Crystal; Symmetry; System; Functional; Remark; Result
TiHf2CN2; I4mm, #107; with the lattice vectors of TiNb2CN2; DFT (LDA); -; near-Fermi-level density of states (DOS, window half-width ≈ 0.2 eV) 0.294 states/eV per atom
tetragonal SrCuO2; -; under uniaxial strain of +1.5% in the [100] direction; WC; -; "near-Fermi-level density of states (DOS, window half-width ≈ 0.2 eV) 0.180 states/eV per atom; average Fermi velocity 6.752 10⁵ m/s"
Pd5Sn; C2, #5; -; WC; -; near-Fermi-level density of states (DOS, window half-width ≈ 0.2 eV) 0.657 states/eV per atom
ZrVSe4; C2/m, #12; -; rVV10; -; "near-Fermi-level density of states (DOS, window half-width ≈ 0.2 eV) 0.559 states/eV per atom; spin polarization near the Fermi level 76.67 %; Hill shear modulus 20.51 GPa; polycrystalline Young's modulus (Hill) 52.08 GPa; maximum site-projected spin moment 1.248 μB; Hill-averaged Poisson ratio 0.270"
antiperovskite Sc3InN; -; under uniaxial strain of -1.2% in the [110] direction; DFT (LDA); -; near-Fermi-level density of states (DOS, window half-width ≈ 0.2 eV) 0.471 states/eV per atom
TiCu3Al2; P4/mmm; -; DFT-r2SCAN; -; "near-Fermi-level density of states (DOS, window half-width ≈ 0.2 eV) 0.313 states/eV per atom; spin polarization near the Fermi level 4.65 %; Hill shear modulus 71.87 GPa; polycrystalline Young's modulus (Hill) 183.8 GPa; elastic modulus C11 199.4 GPa; elastic modulus C12 99.88 GPa"
L21 Cu2ZnAl; Fm-3m, #225; -; HSEsol; -; near-Fermi-level density of states (DOS, window half-width ≈ 0.2 eV) 0.144 states/eV per atom
NbW; Fd-3m; -1% uniaxial strain along [001]; DFT-PBEsol; -; "near-Fermi-level density of states (DOS, window half-width ≈ 0.2 eV) 0.611 states/eV per atom; average Fermi velocity 7.710 10⁵ m/s; strain energy Es 1.623 meV atom⁻¹; uniaxial normal stress (compression negative) -3.182 GPa"
Ti3CoRh2; P4/mmm, #123; -; DFT-r2SCAN; doubtful; "near-Fermi-level density of states (DOS, window half-width ≈ 0.2 eV) 0.757 states/eV per atom; spin polarization near the Fermi level -0.27 %; maximum site-projected spin moment 1.467 μB"
ScGe2SbSe5; P3m1; -; rev-vdW-DF2; -; near-Fermi-level density of states (DOS, window half-width ≈ 0.2 eV) 0.227 states/eV per atom
Ga2Al2N3As; P3m1, #156; +2% equibiaxial strain in (0001); DFT-HSE06; -; "near-Fermi-level density of states (DOS, window half-width ≈ 0.2 eV) 0.055 states/eV per atom; strain energy Es 9.599 meV atom⁻¹; average in-plane stress (σxx + σyy)/2 (tensile > 0) 5.556 GPa"
MnFeAl2; P4/mmm, #123; +2% equibiaxial strain in (100); DFT-HSE06; -; "near-Fermi-level density of states (DOS, window half-width ≈ 0.2 eV) 0.319 states/eV per atom; spin polarization near the Fermi level -36.28 %; maximum site-projected spin moment 3.649 μB; strain energy Es -21.39 meV atom⁻¹; average in-plane stress (σxx + σyy)/2 (tensile > 0) -1.940 GPa"